Simulation summary

r2SCAN run on SrGeO3 (Pm-3m) finished: magnetic moment = 0.0 μB/atom
PBE run on MgGd₂SiO₆ (P2₁/c, No. 14) finished: magnetic moment = 0.0 μB/atom
r2SCAN run on Sn (I4/mmm) finished: magnetic moment = 0.0 μB/atom
r2SCAN0 run on cubic perovskite CsCdF3 (Pm-3m) finished: magnetic moment = 0.0 μB/atom
r2SCAN+U run on WMnK₂O₅ (P4mm, No. 99) finished: magnetic moment = 0.0 μB/atom
r2SCAN run on monoclinic CrBiO₃ finished: magnetic moment = 0.0 μB/atom [lab value: saturation moment per atom = 0.01 μB (in a saturating field, approximate weak net moment of antiferromagnet, below 120 K)]
r2SCAN+U run on HfMnO₃ (Pna2₁, No. 33) finished: magnetic moment = 0.0 μB/atom
PBE run on AgRb₃Te₂ (Ibam, No. 72) finished: magnetic moment = 0.0 μB/atom
r2SCAN+rVV10 run on HfLu₂H₂O₄ (P4₂/nmc, No. 137) finished: magnetic moment = 0.0 μB/atom
r2SCAN+rVV10 run on MgLi₂GeO₄ (P2/m, No. 10) finished: magnetic moment = 0.0 μB/atom
PBEsol run on Cr₃KSiO₈ (Cm, No. 8) (remark: the magnetic order is undecided) finished: magnetic moment = 0.5 μB/atom
r2SCAN run on Fe₆K₂O₁₁ (P1, No. 1) finished: magnetic moment = 0.0 μB/atom
r2SCAN run on Fe₃MnB (Cmcm, No. 63) finished: magnetic moment = 2.1 μB/atom
r2SCAN+rVV10 run on GeB₄O₈ (Ccce, No. 68) finished: magnetic moment = 0.0 μB/atom
r2SCAN+rVV10 run on MoNbI₈ (Ccc2, No. 37) finished: magnetic moment = 0.3 μB/atom
r2SCAN+U+rVV10 run on FeCl₃ (Imm2, No. 44) finished: magnetic moment = 0.0 μB/atom